According to HSE06, InGa3Al4As8 [C2, monoclinic] (P = 1.5 GPa) has a volume of 23.1 Å³/atom.

According to AM05, Sc3RhCu2Al3 [P-62m, hexagonal] has a formation energy of -0.56 eV/atom.

At the PET-OMAD-S (machine-learned potential) level, GeSn3TeSe3 [Imma, orthorhombic] (ordered Imma structure with 42% unlike-atom pairs) (remark: doubtful: the cells may differ in a second way, such as a distortion that only some of them made, so their differences needn't come from the stated change) shows an energy relative to the Amm2 order of 12.35 meV/atom.

At the MN15 level, HgInAsSe [R3m, rhombohedral] shows a calculated band gap of 1.00 eV.

According to HSE06+D3, C8H8Br4 [P21/c] (+0.75% biaxial strain in the (001) plane) has a longest distance from H to its first shell of neighbours of 1.097 Å and a strain normal to the (001) plane of -0.376 %.

According to rMGGAC, Sn3Sb2Se6 [P-31m, trigonal] (remark: doubtful: the run may have ended in a false, metastable or unconverged electronic or spin state) has a density of states within about 0.4 eV of the Fermi level of 0.128 states/eV per atom.

According to HSEsol, BaSrCdLaTe4 [P2/m, monoclinic] has a calculated band gap of 0.00 eV.

At the rVV10 level, C7H7NO2S4 [P2_1/c, monoclinic] shows an electron effective mass of 3.43 m_e.

According to SevenNet-l3i5 (machine-learned potential), Pt2HfGe2 [I4/mmm, tetragonal] (remark: doubtful: it relaxed to a cell whose proportions differ from the given one's by over 8%) has a formation energy of -0.45 eV/atom.

According to rVV10, Ga2AlTe4 [Aem2, orthorhombic] (remark: doubtful: it includes the strain energy of another functional's geometry) has an energy relative to the I-42m order of 18.84 meV/atom.

According to r²SCAN+D3(BJ), HfPt2S2Se4 [P-3m1, trigonal] has a formation energy of -0.92 eV/atom.

According to LDA, W2FeB2 [P4/mbm, tetragonal] has a density of states within about 0.2 eV of the Fermi level of 0.557 states/eV per atom, a spin polarisation near the Fermi level of -47.36 % and a largest spin moment on one atom of 1.387 μB.

According to B3PW91, Sr2GeO2Te2 [C2/m, monoclinic] has a calculated smallest direct gap of 1.860 eV.

According to MACE-MPA-0 (machine-learned potential), Hf3Pt [Pm-3n, cubic] has a formation energy of -0.52 eV/atom.

According to PET-OMAD-S+D3(BJ) (machine-learned potential), HgAl4As4Se [R3m] has a lowest optical phonon at the zone centre (negative if imaginary) of 21.55 cm⁻¹.

According to optB88-vdW, Au4Cu3 [I4/mmm] has a density of states within about 0.2 eV of the Fermi level of 0.295 states/eV per atom.

According to PBEsol, In2BSbAs2 [Imm2, orthorhombic] (+0.5% uniaxial strain parallel to [100]) has a density of states within about 0.2 eV of the Fermi level of 0.151 states/eV per atom, an energy relative to the unstrained cell of 0.075 meV/atom and a uniaxial stress, positive in tension of 0.326 GPa.

At the PBEsol level, TiSn3O8 [Immm, orthorhombic] ((001)-plane biaxial strain: +2%) shows a volume of 12.1 Å³/atom.

At the PET-OMat-S (machine-learned potential) level, ZrVN2 [P3m1, trigonal] shows a volume of 10.5 Å³/atom.

According to r2SCAN, Fe3CoPt2Ni2 [Pmmm] has a density of states within about 0.2 eV of the Fermi level of 0.528 states/eV per atom, a spin polarisation near the Fermi level of -43.97 % and a largest spin moment on one atom of 3.104 μB.

At the GW (G0W0@HSE06) level, tetragonal AgGaS2 ((100)-plane biaxial strain: -0.8%) shows a calculated band gap of 2.59 eV. Experimentally, unstrained AgGaS2 (chalcopyrite, I-42d) has a band gap of 2.55 eV.

According to PBEsol, CrCu5As [P4/mmm, tetragonal] (remark: not the ground state) has a magnetic moment of 0.55 μB/atom.

At the r²SCAN+rVV10 level, C2H12Ga2N2 [P2_1/c, monoclinic] (+0.75% shear, axes [001] and [010]) shows a calculated smallest direct gap of 5.194 eV.

According to PBEsol, SrMnAs [P4/nmm, tetragonal] (P = 4.5 GPa) has a transverse speed of sound in a polycrystal of 2.248 km/s and an elastic Debye temperature of 272.6 K.